DFT results

W2MoB3 (space group Cmcm)
functional: r2SCAN+D4
shear modulus: 214 GPa
E: 536 GPa

V$_5$MoSi$_2$ (space group P$\bar{4}$m2)
functional: r2SCAN
crystallographic density D$_x$: 6.46 g/cc
E$_{coh}$: 5.30 eV atom⁻¹
total density of states (TDOS) at E$_F$: 1.107 per eV per atom

TbFe6Ge4 (space group R-3m), (01-12) surface
functional: r2SCAN
surface energy per unit area: 1.26 J m-2

Fe$_2$IrH$_6$ (space group R$\bar{3}$m)
functional: r2SCAN
remark: the magnetic order is undecided
magnetic moment per atom: 0.78 μB per atom